| Crystal | Space group | System | Method | Remark | Result |
|---|---|---|---|---|---|
| rhombohedral HfTaC₂ | R-3m, rhombohedral | - | PBE | - | density of electronic states g(E) within roughly 0.2 eV on either side of the Fermi level 0.281 states/eV per atom; average band velocity magnitude at E_F 7.423 10⁵ m/s |
| trigonal HfSeTe | P3m1, trigonal | 2D slab, 4 layers | optB88-vdW | - | density of electronic states g(E) within roughly 0.2 eV on either side of the Fermi level 0.190 states/eV per atom |
| monoclinic BiAs (bismuth arsenide) | C2/m, monoclinic | - | vdW-DF-cx | doubtful | density of electronic states g(E) within roughly 0.2 eV on either side of the Fermi level 0.085 states/eV per atom |
| rhombohedral Bi | R-3m | (0001) surface, 7.8 Å film | PBE | doubtful | density of electronic states g(E) within roughly 0.2 eV on either side of the Fermi level 0.107 states/eV per atom |
| monoclinic Hf₂TaS₅Se | Cm, monoclinic | - | r2SCAN | - | density of electronic states g(E) within roughly 0.2 eV on either side of the Fermi level 0.281 states/eV per atom |
| (10-10) hexagonal Ta₂NbN₃ surface | P-62m, hexagonal | 4.5 Å film | optB88-vdW | - | density of electronic states g(E) within roughly 0.2 eV on either side of the Fermi level 1.014 states/eV per atom |
| (001) monoclinic PtPdGeSi surface | P2₁/m, monoclinic | 18.2 Å film | RPBE | - | density of electronic states g(E) within roughly 0.2 eV on either side of the Fermi level 0.285 states/eV per atom |
| B33 ZrNi | Cmcm, orthorhombic | - | PBEsol | - | density of electronic states g(E) within roughly 0.2 eV on either side of the Fermi level 0.687 states/eV per atom; average band velocity magnitude at E_F 3.141 10⁵ m/s |
| Au2Ag | P-3m1 | (0001) surface, 21.1 Å film | r²SCAN+rVV10 | - | density of electronic states g(E) within roughly 0.2 eV on either side of the Fermi level 0.273 states/eV per atom |
| Ni2In3 | - | (0001) film, about 10 Å thick | LDA | - | density of electronic states g(E) within roughly 0.2 eV on either side of the Fermi level 0.454 states/eV per atom |
| (111) L12-ordered Fe₃Pt surface | - | 4.2 Å film | PBE | - | density of electronic states g(E) within roughly 0.2 eV on either side of the Fermi level 1.230 states/eV per atom; spin polarization around the Fermi energy -62.60 %; largest on-site spin moment 2.827 μB |
| (100) monoclinic Hf₄AuCu surface | C2/m, monoclinic | 11.4 Å film | PBE | - | density of electronic states g(E) within roughly 0.2 eV on either side of the Fermi level 1.605 states/eV per atom |